With HSE, we obtain for GaAlP2 (R3m) a crystallographic density Dx of 3.218 g/cm3, an average nearest-neighbor distance ⟨dNN⟩ of 2.367 Å, a cell length a of 3.869 Å, a cell parameter along the c axis of 37.90 Å and a mean P-site bond distance (CN = 4) of 2.369 Å.
With LDA, we obtain for hexagonal lanthanum iridium germanide LaIrGe (P63/mmc, no. 194) a density of states within about 0.2 eV of the Fermi energy of 0.797 states/eV per atom.
With rMS-RPBEl, we obtain for cubic LiZrRhPb intermetallic (F-43m, no. 216) a me* of 2.39 mₑ.
Calculations on cubic V6CuNi intermetallic (Pm-3, no. 200) with GGA-PBEsol yield a VRH Poisson's ratio of 0.300, a polycrystalline P-wave velocity of 6.854 km s⁻¹, a transverse wave speed cT in a polycrystalline solid of 3.662 km s⁻¹ and a θD from elastic constants of 526.3 K.
With GGA-PBEsol, we obtain for rhombohedral vanadium carbide V3C2 (R-3c, no. 167) a resistivity ρ at 300 K of 45 μΩ-cm.
With r²SCAN, we obtain for hexagonal CaSc3 intermetallic (P-6m2, no. 187) a crystallographic density Dx of 2.579 g/cm3, an average nearest-neighbor distance ⟨dNN⟩ of 3.250 Å, a cell length a of 3.410 Å, a cell parameter along the c axis of 11.19 Å and a mean Sc-site bond distance (CN = 12) of 3.379 Å.
Calculations on monoclinic GaBrI2 (Cm, no. 8) with BEEF-vdW (remark: doubtful) yield a me* of 0.51 mₑ.
With r²SCAN, we obtain for orthorhombic scandium gallium arsenide Sc4GaAs5 (Imm2, no. 44) (in the In4GaAs5 lattice) (remark: without LO-TO splitting) a maximum zone-center phonon frequency (no LO-TO splitting) of 285 cm⁻¹.
Calculations on monoclinic sodium gold cobalt oxide Na2AuCoO4 (Cm, no. 8) with WC yield a largest atomic spin magnetic moment of 1.523 μB.
Calculations on trigonal magnesium beryllium zinc telluride MgBeZnTe3 (P3m1, no. 156) with LDA yield a volume of 27 Å³/atom.
With GGA-PBEsol, we obtain for rhombohedral titanium tantalum vanadium carbide TiTa2VC3 (R3m, no. 160) a volume of 11 Å³/atom.
With HSE, we obtain for orthorhombic SrCaAg2Cu2Si4 (C222, no. 21) a volume of 18 Å³/atom.
Calculations on tetragonal VNb2Rh3 intermetallic (P4/mmm, no. 123) (in the TaNb2Rh3 lattice) with r2SCAN+rVV10 yield a density of states within about 0.2 eV of the Fermi energy of 0.953 states/eV per atom.
Calculations on tetragonal Nb2PtCu intermetallic (I4/mmm, no. 139) with N12 yield a calculated energy gap of 0.0 eV.
Calculations on orthorhombic zirconium titanium vanadium oxide Zr2Ti3VO2 (Imm2, no. 44) with GGA-PBEsol (remark: without LO-TO splitting) yield a maximum zone-center phonon frequency (no LO-TO splitting) of 540 cm⁻¹.
With r²SCAN, we obtain for tetragonal Cu3Ir intermetallic (I4/mmm, no. 139) a volume of 12 Å³/atom.
Calculations on alpha-boron suboxide with r²SCAN yield a frequency of the lowest Γ-point optical mode (negative values denote imaginary frequencies) of 383.2 cm⁻¹, an average lattice thermal conductivity at 300 K of 247.3 W m⁻¹ K⁻¹, a lattice thermal conductivity perpendicular to the c axis at 300 K of 271.6 W m⁻¹ K⁻¹, a lattice thermal conductivity parallel to c (300 K) of 198.8 W m⁻¹ K⁻¹ and a mean κ_lat of the monoisotopic crystal at T = 300 K of 285.1 W m⁻¹ K⁻¹.
With GGA-PBEsol, we obtain for monoclinic beryllium cadmium telluride BeCd3Te4 (Cm, no. 8) a volume of 31 Å³/atom.
Calculations on rhombohedral manganese platinum hydride MnPtH6 (R-3, no. 148) with LDA yield a calculated energy gap of 0.6 eV.
Calculations on rhombohedral gallium aluminum nitride GaAlN2 (R3m, no. 160) with r2SCAN+rVV10 yield a calculated energy gap of 3.0 eV.
With optB88-vdW, we obtain for tetragonal ScRhAu2 intermetallic (P4/mmm, no. 123) a frequency of the lowest Γ-point optical mode (negative values denote imaginary frequencies) of 92.11 cm⁻¹.
With r2SCAN+D3(BJ), we obtain for monoclinic HgNO2 (mercurous nitrite) (P21/c, no. 14) (6 GPa) a maximum distance from O to its first-shell neighbors of 1.274 Å and a ΔV/V0 of -21.93 %.
With AM05, we obtain for orthorhombic ScGaB2N4 (Cmmm, no. 65) (remark: doubtful: it includes the strain energy of another functional's geometry) a ΔHf of 0.3 eV/atom.
Calculations on rhombohedral Ti3Mo2 intermetallic (R-3m, no. 166) (+1% (0001) biaxial strain) with LDA (VWN) yield a density of states within about 0.2 eV of the Fermi energy of 1.299 states/eV per atom.